Simulation summary

Calculations on a C atom (in C13H17HfO4; bonded to O and 3 C) of the adsorbed product of the step O-Hf(MeCp)2(OMe)* + O3 → O-Hf(MeCp)(OMe)(MeCpO3)* (earlier: Hf(MeCp)2Me(OMe) binds at O-H and loses Me as CH4) on α-cristobalite SiO2(101) slab with single (Q3) silanols at a coverage of 4.9 nm⁻² (θ = 0.61 nm⁻²) with HSE06 ΔSCF on r²SCAN+rVV10 geometries (remark: not checked against measurements; the product may have lower forms) yield a core-level C 1s binding-energy shift (relative to C bonded to 3 C and Hf in gaseous Hf(MeCp)2Me(OMe)) of 2.22 eV.